Calculated properties

cubic Li₄Zn₄AsP₃ in P4̄3m was studied in PBE (remark: doubtful), where its mean high-frequency relative permittivity equals 10.52 and its zero-frequency electronic refractive index (directional average) equals 3.243.

rhombohedral NaLiTa₂O₆ in R3 was studied in PBEsol, where its mean high-frequency relative permittivity equals 5.115, its zero-frequency electronic refractive index (directional average) equals 2.262 and its linear birefringence (e-ray index minus o-ray index) equals 0.011.

Al3GaN4 in P-43m was studied in r²SCAN, where its mean high-frequency relative permittivity equals 4.526.

CsRb3F4 in Pm-3m was studied in r²SCAN, where its mean high-frequency relative permittivity equals 2.102, its zero-frequency electronic refractive index (directional average) equals 1.450 and its linear birefringence (e-ray index minus o-ray index) equals 0.000.

Within r²SCAN, monoclinic Ge₃Si₃N₈ in Pm is found to have a mean high-frequency relative permittivity of 4.378 and a zero-frequency electronic refractive index (directional average) of 2.092.

Al4As3P in P-43m was studied in LDA (remark: doubtful), where its mean high-frequency relative permittivity equals 9.353 and its zero-frequency electronic refractive index (directional average) equals 3.058.

Within PBEsol, cubic Na₄Br₃Cl in Pm3̄m is found to have a mean high-frequency relative permittivity of 2.845, a zero-frequency electronic refractive index (directional average) of 1.687 and a linear birefringence (e-ray index minus o-ray index) of 0.000.

trigonal InAlN₂ in P3m1 was studied in r2SCAN+D3(BJ), where its mean high-frequency relative permittivity equals 5.576 and its zero-frequency electronic refractive index (directional average) equals 2.361.